Calculations on KRa2LaO4 (#65) with r²SCAN, of the electrons alone, at long wavelengths yield an index of refraction (n) of 1.927 and a birefringence δ of 0.051.
Calculations on K2NbSbO6 (#166) with r²SCAN, of the electrons alone, at long wavelengths yield an index of refraction (n) of 2.164 and a birefringence δ of 0.030.
Calculations on CuC4N3 (Fdd2) with r²SCAN, of the electrons alone, at long wavelengths yield an index of refraction (n) of 1.686 and a birefringence δ of 0.461.
Calculations on Cs2PbF4 (#41) with r²SCAN, of the electrons alone, at long wavelengths yield an index of refraction (n) of 1.583 and a birefringence δ of 0.028.
Calculations on Li2Ca(O2)2 (#58) with r²SCAN, of the electrons alone, at long wavelengths yield an index of refraction (n) of 1.690 and a birefringence δ of 0.254.
With r²SCAN, of the electrons alone, we obtain for CsBi(SO4)2 (#147) an index of refraction (n) of 1.683 and a birefringence δ of 0.028.
Calculations on Nd8Ti8O19Se9 (#123) with r²SCAN, of the electrons alone, at long wavelengths yield an index of refraction (n) of 2.674 and a birefringence δ of 0.166.
With r²SCAN, of the electrons alone, at long wavelengths, we obtain for Al2BP3O12 (#5) an index of refraction (n) of 1.504 and a birefringence δ of 0.007.
Calculations on Na2(NO2)(NO3) (C2) with r²SCAN, of the electrons alone yield an index of refraction (n) of 1.496 and a birefringence δ of 0.213.
With r²SCAN, of the electrons alone, at long wavelengths, we obtain for cesium hexafluorotantalate (CsTaF6) (#148) an index of refraction (n) of 1.463 and a birefringence δ of 0.019.
Calculations on AgBiS2 (C2/c) with r²SCAN, of the electrons alone, at long wavelengths yield an index of refraction (n) of 3.418 and a birefringence δ of 0.406.
With r²SCAN, of the electrons alone, at long wavelengths, we obtain for Ca2ScAsO6 (#148) an index of refraction (n) of 2.001 and a birefringence δ of 0.027.
Calculations on Cs2LuF5 (#44) with r²SCAN, of the electrons alone, at long wavelengths yield an index of refraction (n) of 1.524 and a birefringence δ of 0.013.
Calculations on PbZn(SCN)4 (C2) with r²SCAN, of the electrons alone, at long wavelengths yield an index of refraction (n) of 1.853 and a birefringence δ of 0.361.
Calculations on cesium tin fluoride (CsSnF3) (#161) with r²SCAN, of the electrons alone, at long wavelengths yield an index of refraction (n) of 1.598 and a birefringence δ of 0.000.
Calculations on AlSbTe (Pnma) with r²SCAN, of the electrons alone yield an index of refraction (n) of 3.090 and a birefringence δ of 0.369.
Calculations on BeHfF6 (#63) with r²SCAN, of the electrons alone, at long wavelengths yield an index of refraction (n) of 1.428 and a birefringence δ of 0.056.
With r²SCAN, of the electrons alone, at long wavelengths, we obtain for La2UO6 (#164) an index of refraction (n) of 2.349 and a birefringence δ of 0.192.
Calculations on ZrSnF6 (#225) with r²SCAN, of the electrons alone, at long wavelengths yield an index of refraction (n) of 1.520 and a birefringence δ of 0.000.
Experiment gives ThSiO4 (P21/c) a refractive index of 1.9 (huttonite (monazite type), single crystal, at 589 nm, mean index, natural mineral). Calculations on huttonite (thorium silicate) with r²SCAN, of the electrons alone, at long wavelengths yield an index of refraction (n) of 1.947 and a birefringence δ of 0.017.
Calculations on Pb2ZnTeO6 (#148) with r²SCAN, of the electrons alone, at long wavelengths yield an index of refraction (n) of 2.340 and a birefringence δ of 0.002.
With r²SCAN, of the electrons alone, at long wavelengths, we obtain for LuAlF6 (#148) an index of refraction (n) of 1.408 and a birefringence δ of 0.003.
With r²SCAN, of the electrons alone, at long wavelengths, we obtain for strontium perrhenate (SrRe2O8) (#147) an index of refraction (n) of 1.583 and a birefringence δ of 0.015.
Calculations on ordered Cs0.5K0.5ClF (#123) with r²SCAN, of the electrons alone, at long wavelengths yield an index of refraction (n) of 1.600 and a birefringence δ of 0.411.
Calculations on LiNbWO6 (R3) with r²SCAN, of the electrons alone, at long wavelengths yield an index of refraction (n) of 2.280 and a birefringence δ of 0.074.
With PBEsol, of the electrons alone, at long wavelengths, we obtain for CsNaAc2O4 (P3m1) an index of refraction (n) of 1.995 and a birefringence δ of 0.135.
In the lab, Al2O3 (sapphire, R-3c) shows a refractive index of 1.762 (mean index) and a size of the birefringence of 0.008 (single crystal, at 1053 nm). With PBEsol, of the electrons alone, at long wavelengths, we obtain for Rh2O3(II)-type aluminum oxide an index of refraction (n) of 1.855 and a birefringence δ of 0.003.
With r²SCAN, of the electrons alone, at long wavelengths, we obtain for Hf2PoO6 (P-31m) an index of refraction (n) of 2.321 and a birefringence δ of 0.069.
Calculations on NaTaO3 (R3m) with r²SCAN, of the electrons alone, at long wavelengths yield an index of refraction (n) of 2.130 and a birefringence δ of 0.020.
Calculations on NaAuSe (#63) with r²SCAN, of the electrons alone yield an index of refraction (n) of 2.360.
With r²SCAN, of the electrons alone, at long wavelengths, we obtain for Pb2PoSe (#166) an index of refraction (n) of 4.880 and a birefringence δ of 0.121.
Calculations on sodium hexafluoroarsenate (NaAsF6) (#8) with r²SCAN, of the electrons alone, at long wavelengths yield an index of refraction (n) of 1.316 and a birefringence δ of 0.011.